DFT results

Ti2Al3 [I4/mmm, No. 139] | DFT (r2SCAN) | average volume per atom: 16.0 Å³/atom
Zr4N4BrClI2 [Ama2, No. 40] | rev-vdW-DF2 | average volume per atom: 22.9 Å³/atom
ScFeGe [I4/mmm, No. 139], spin polarisation off | DFT (r2SCAN) | average volume per atom: 16.1 Å³/atom
CaAg2SnS4 [I-42m, No. 121] | DFT (PBEsol) | average volume per atom: 24.7 Å³/atom
Pb4Sn2SeTe5 [P3m1, No. 156] | DFT-LDA | average volume per atom: 30.7 Å³/atom
NaLiZnS2 [P3m1, No. 156], -0.75% equibiaxial strain in (0001) | BLYP+D3 | average volume per atom: 18.0 Å³/atom
Pb3CdSe4 [I4/mmm, No. 139], at 8 gigapascals | hybrid DFT (HSE06) | average volume per atom: 24.8 Å³/atom
Cd3HgS4 [Amm2], +1.5% biaxial strain in the (010) plane | PET-OMAD-S (machine-learned potential) | average volume per atom: 26.5 Å³/atom